DFT results

| Compound | Space group | System | Functional | Mean outward shift of the defect site's first shell of neighbours [Å] | Largest shift of a host atom [Å] |
|---|---|---|---|---|---|
| HfTi₂VSi₈ | P1, triclinic | v_Ti⁰ (site 2 of 2), 36-atom cell | r²SCAN | -0.100 | 0.189 |
| Nb₆WIr | Amm2, orthorhombic | V_Nb⁰ (site 2 of 4), 32-atom cell | r²SCAN | -0.079 | 0.087 |
| GaAlAs₂ | P1, triclinic | V_Al⁰ (site 2 of 3), 24-atom cell | GGA-PBEsol | -0.155 | 0.202 |
| In₄Ga₂AsSb₅ | P3m1, trigonal | V_In⁰ (site 3 of 4), 36-atom cell | r²SCAN | -0.478 | 0.504 |
| NaBiF₆ | R3̄, rhombohedral | V_Na⁰, 32-atom cell | r²SCAN | 0.036 | 0.074 |
| BaIr2PdGa4 | R-3m | neutral Ga vacancy (10-fold site), 32-atom cell | r²SCAN | -0.053 | 0.147 |
| TiMnIrSn | F4̄3m, cubic | Ir_Sn⁰, 32-atom cell | r²SCAN | -0.019 | 0.155 |
| VMoPt₄Si₆ | Pm, monoclinic | v_Si⁰ (site 4 of 6), 24-atom cell | r²SCAN | -0.012 | 0.174 |